Simulation summary

clean AlN(10-10) slab, As atom (in AsH2; bonded to 2 H, and to 2 Al of the surface) of reacted AsH3 (split into AsH2 (on Al) and H (on N)), areal coverage of 1.08 per square nanometer; r²SCAN+rVV10 (remark: other products may be lower); bonded As–H distance: 1.50 Å; length of the shortest bond from arsenic to surface aluminum: 2.57 Å; maximum As–Al bond distance to the substrate: 2.59 Å; vertical distance above the highest heavy atom of the adsorbate-free surface: 2.1 Å
monoclinic zirconium(IV) oxide, germanium-germanium pair (GeZr–GeZr), lowest-energy configuration for each charge state; hybrid DFT (HSE06) (remark: not checked against measurements); ΔE<sub>f</sub> (q = -2, E<sub>F</sub> = E<sub>VBM</sub>) at a hydrostatic volume change ΔV/V<sub>0</sub> = -1.5%: 85 meV; ΔE<sub>f</sub> (q = -2, E<sub>F</sub> = E<sub>VBM</sub>) at a hydrostatic volume change ΔV/V<sub>0</sub> = +1.5%: -59 meV; formation enthalpy change of the defect in charge state -2 with -2% equibiaxial strain in the (001) plane, Fermi energy at the valence-band edge: -42 meV; formation enthalpy change of the defect in charge state -2 with +2% equibiaxial strain in the (001) plane, Fermi energy at the valence-band edge: -50 meV; change in defect formation energy at -1% strain under uniaxial stress along [100], charge state -2, Fermi level at the VBM: 59 meV; change in defect formation energy at +1% strain under uniaxial stress along [100], charge state -2, Fermi level at the VBM: -58 meV
h-boron nitride [P6<sub>3</sub>/mmc], oxygen-hydrogen pair (O<sub>N</sub>–H<sub>i</sub>), at the measured lattice, charge +1, spin 1/2, about Cs symmetry, nucleus: B with 3 N at 1.44 to 1.46 Å, 2.98 Å from the atom with the most spin, mean of 2 alike; r²SCAN on HSE06 geometries (remark: in a test radical the isotropic part was over 25% off the all-electron value); a<sub>iso</sub>(¹¹B): -5.38 MHz; ¹¹B anisotropic hyperfine constant b (A∥ = a + 2b): 0.86 MHz
gas-phase dissociative ionization e⁻ + Hf(GeH3)(NMe2)3 → Hf(NMe2)3⁺ + GeH3 + 2 e⁻; ωB97M-V//ωB97X-D3(BJ) (remark: not checked against measurements); thermodynamic threshold (T = 0 K): 8.42 eV
cubic Y2O3 [Ia-3], Ge on Y's site next to a vacancy of O, charge -1, on the Y site with 6 O at 2.25 to 2.33 Å, atom: Y with 5 O at 2.13 to 2.38 Å, 2.4 Å from the defect; HSE06 ΔSCF on r²SCAN geometries (remark: such values missed their lab check, which had only other elements); Y 3d core-level shift relative to the same site in the perfect crystal: -0.39 eV; Y 3d core-level shift with respect to the site-averaged pristine bulk value: -0.42 eV
adsorbed Si<sub>2</sub>Cl<sub>6</sub> on clean In<sub>0.5</sub>Ga<sub>0.5</sub>As(110), intact molecule, surface coverage 0.69 nm^-2; r²SCAN+rVV10 (remark: this method missed its lab check; the alloy is an ordered stand-in; at best metastable, as a reacted form is lower in r2SCAN+rVV10); binding energy to the surface (negative if bound): -0.86 eV
the aqueous cleavage of the Si-N bond of Si(NH2)(OH)2-NH2 (a cluster model of silicon nitride) by water (helped by NH3), 3 further explicit waters, etchant at 1 mol/L, associative path; ωB97M-V/C-PCM//B3LYP-D4 (remark: this method missed its lab check; ωB97M-V's Si-N barriers are far below those from measured etch rates); activation free energy at 25 °C (largest rise from the reactants or any earlier minimum): 57.8 kJ mol⁻¹; log10 of the per-bond transition state theory rate in s⁻¹ at 25 °C in 1 M etchant: 2.7
ZrSiO4 [I41/amd], Y on Zr's site next to interstitial H, charge -1, spin 1/2, about C1 symmetry, nucleus: O with 1 Si at 1.61 Å and 2 Zr at 2.18 to 2.20 Å, 2.2 Å from the atom with the most spin; hybrid DFT (HSE06) (remark: this charge is never the stable one); Fermi contact hyperfine coupling a<sub>iso</sub> of ¹⁷O: 6.00 MHz; anisotropic ¹⁷O hyperfine coupling constant b (A∥ = a + 2b): -2.17 MHz; atomic spin population (Voronoi partitioning): 0.046 electrons; local s-channel spin population (PAW-sphere projection): -0.001 electrons; p-projected spin magnetization within the atom's PAW sphere: 0.003 electrons
pristine (010) facet of β-phase Ga<sub>2</sub>O<sub>3</sub>, Cl atom (in Cl4Ta; bonded to Ta) of reacted TaCl5 (split into Cl4Ta (on Ga and O) and Cl (on Ga)), areal coverage of 0.73 per square nanometer; PBEsol ΔSCF on r²SCAN+rVV10 geometries (remark: not checked against measurements; the surface is metastable, as it has a lower form; other products may be lower); Cl 2p3/2 core-level shift vs. the mean of the 5 Cl atoms bonded to Ta in gas-phase TaCl<sub>5</sub>: -1.52 eV
single Y adatom on θ-TaN(0001) carrying a complete NH layer on the next N sites; RPBE (remark: the same calculation in r2SCAN+rVV10 missed its lab check on barriers; it has partly or wholly broken a bond of the surface; an idealized termination); minimum activation energy for surface diffusion by hopping: 1.654 eV
alpha-Al2O3 [R-3c], Se on O's site, charge +1, spin 1/2, about C2 symmetry, nucleus: Al with 5 O at 1.75 to 2.11 Å and 1 Se at 2.18 Å, 2.18 Å from the atom with the most spin, mean of 2 alike; hybrid DFT (HSE06) (remark: this charge is never the stable one; the isotropic part lacks core polarization); isotropic component of the aluminum-27 hyperfine interaction: -16.2 MHz; ²⁷Al dipolar hyperfine coupling b (A<sub>∥</sub> = a<sub>iso</sub> + 2b): 0.16 MHz
H<sub>3</sub>PO<sub>4</sub>-mediated Si–O bond hydrolysis in SiH<sub>2</sub>(GeH<sub>3</sub>)–OH (SiGe cluster model) in water, associative attack at 1 molar etchant, with 3 more water molecules included explicitly; ωB97M-V/C-PCM//B3LYP-D4 (remark: this method missed its lab check); activation free energy at 25 °C (largest rise from the reactants or any earlier minimum): 70.5 kJ mol⁻¹; log10 of the per-bond transition state theory rate in s⁻¹ at 25 °C in 1 M etchant: 0.4
AlI<sub>3</sub>* on acac-precovered Al<sub>3</sub>Sc(111) (mixed Al–Sc termination, 2.5 acac ligands/nm²), 2.03 nm² cell, acac: acetylacetonate; r²SCAN+rVV10//rev-vdW-DF2 (remark: the same calculation in rev-vdW-DF2 missed its lab check on clean surfaces; the layer rearranges into a higher form than its reference, and a lower one may exist; an adsorbed state may be short-lived; the clean surface's cell may differ in width); weakening of adsorption relative to the clean surface (positive if weaker): 0.87 eV
wurtzite AlN(0001) thin film sandwiched between RhAl(110) electrodes under short-circuit conditions, 8 cation planes thick, CsCl-type RhAl strained to fit the film, abrupt single-domain model, polarized from bottom to top, with one N vacancy in the outermost layer at the top interface, one per 83 Å², neutral cell; r²SCAN+rVV10 (remark: not checked against measurements; the electrode is strained by up to 6.4%); uncorrected vacancy formation energy referenced to N<sub>2</sub> at 0 K: 3.59 eV; electron donation from the defect to the bottom electrode (BE) atoms by Bader partitioning: 0.04; electrons transferred from defect to top-electrode atoms (Bader): 0.65
interstitial O near the a-HfO<sub>2</sub>/a-SiO<sub>2</sub> interface, 4.0 Å from interface 1 in a-SiO<sub>2</sub>, bonded to 2 O for q = +2 and to 3 Hf for q = -2, E<sub>F</sub> at the VBM of a-HfO<sub>2</sub>, relative to O<sub>2</sub> molecules; hybrid DFT (HSE06) (remark: one site in one model; the defect moves or rebonds away from this site; not converged with the cell's size; its depth differs with its charge; not checked against measurements); defect formation energy in charge state -2: 4.61 eV
hafnium zirconate [Pc], silicon-vacancy pair (SiHf–VO), polar orthorhombic phase, Hf and Zr in alternate (001) planes, charge +1, spin 1/2, on the O site with 2 Hf and 2 Zr at a mean 2.19 Å, about C1 symmetry, nucleus: Hf with 7 O at 2.07 to 2.26 Å, 3.77 Å from the atom with the most spin; r²SCAN on HSE06 geometries (remark: this charge is never the stable one); atomic spin population (Voronoi partitioning): 0.005 electrons
an uncharged 180° domain wall in an SnS-type monolayer of SiS, started between two rows, two walls per 6 cells; r²SCAN+rVV10 (remark: not checked against measurements; the wall may be at a saddle, and functionals differ widely); domain wall energy (negative if stripe domains are favored): 196.74 meV/Å; maximum polar displacement between domain walls normalized to the single-domain value: 1.14
an O vacancy with added H near the interface of amorphous ZrO2 on amorphous Al2O3, 5.2 Å into the amorphous Al2O3 from interface 1; hybrid DFT (HSE06) (remark: one site in one model; a nearby site is lower; a lower state of another sort isn't counted; a lower structure may be missing; the passivant doesn't stay bonded at the defect; not checked against measurements); hydrogen binding energy (positive when bound, relative to the free atom) for a charge-conserving reaction at q = +2: 2.10 eV
amorphous multicomponent oxide with In, Ga and Zn cations in a mole ratio of 2:1:1, O atom (bonded to 3 In and 1 Zn at 2.00 to 2.28 Å), pristine, quenched model 8; HSE06 on r²SCAN geometries (remark: such values missed their lab check; a learned potential made the glass); ¹⁷O C_Q: 2.85 MHz
surface reaction Si<sub>3</sub>H<sub>8</sub>(ad) → SiH<sub>3</sub>SiH<sub>2</sub>SiH<sub>2</sub>(ad) + H(ad) on the Si termination of C54-TiSi<sub>2</sub>(111) in the presence of 5.9 preadsorbed I atoms per nm², slab area 1.36 × 10⁻¹⁴ cm² per cell; optB88-vdW//rev-vdW-DF2 (remark: the same calculation in rev-vdW-DF2 missed its lab check on clean surfaces' barriers; the surface itself rearranges; an adsorbed state may be short-lived; the layer has a lower arrangement that the search missed; the layer rearranges into a higher form than its reference, and a lower one may exist); activation barrier for the back reaction starting from separately adsorbed products: 0.90 eV
second transition state in the aqueous cleavage of the Nb-N bond of NbO(OH)2-NHNbO(OH)2 (a cluster model of the oxidised surface of a nitride of Nb) by HF with H3O⁺, 3 further explicit waters, etchant at 1 mol/L, its parts already together, a path on which the metal first binds the new group; at this point: Nb-N breaks; B3LYP-D4/C-PCM; imaginary-mode frequency ν<sub>i</sub> (magnitude): 60 cm-1
monoclinic hafnium(IV) oxide, silicon-tungsten pair (SiHf–WHf), net spin moment: 1 μB for charge +1, 2 μB for charge 0, metastable defect configuration for charge 0; hybrid DFT (HSE06) (remark: such values missed their lab check); structural relaxation energy of the q = +1 state from the atomic positions of the q = 0 state: 0.96 eV; HR factor, q = +1, starting at the q = 0 geometry: 19; accepting-mode phonon energy ħΩ for charge state +1, along the +1/0 configuration coordinate: 44 meV; structural relaxation energy of the q = 0 state from the atomic positions of the q = +1 state: 0.99 eV; HR factor, q = 0, starting at the q = +1 geometry: 20; accepting-mode phonon energy ħΩ for charge state 0, along the +1/0 configuration coordinate: 42 meV
amorphous multicomponent oxide with In, Ga and Zn cations in a mole ratio of 1:3:6, O atom (bonded to 4 Zn; 2.51 Å from the defect) at interstitial H (charge +1; as a hydroxyl; nearest metals Ga at 2.2 Å, Zn at 2.3 Å, Zn at 2.3 Å, Zn at 2.7 Å and Zn at 2.8 Å); HSE06 on r²SCAN geometries (remark: such values missed their lab check; a learned potential made the glass; includes a lasting rearrangement of the glass); ¹⁷O C_Q: 1.39 MHz
Si–N bond-breaking reaction between H<sub>3</sub>PO<sub>4</sub> and Si(NH<sub>2</sub>)<sub>2</sub>(OH)-NHSiH<sub>3</sub> (silicon nitride in the cluster approximation) under aqueous conditions, associative attack at 1 molar etchant, with 4 more water molecules included explicitly; ωB97M-V/SMD//B3LYP-D4 (remark: this method missed its lab check; probably overstates the barrier, as another protonated group would leave first; ωB97M-V's Si-N barriers are far below those from measured etch rates); gas-phase electronic contribution to the activation free energy at 25 °C: 36.7 kJ mol⁻¹; solvation part of ΔG<sub>act</sub> (continuum model, T = 25 °C): 3.1 kJ mol⁻¹; zero-point energy contribution to the Gibbs free energy of activation at 25 °C: -11.1 kJ mol⁻¹; thermal enthalpy contribution to ΔG‡ at 25 °C: -6.4 kJ mol⁻¹; activation entropy term −TΔS‡ at 25 °C: 13.8 kJ mol⁻¹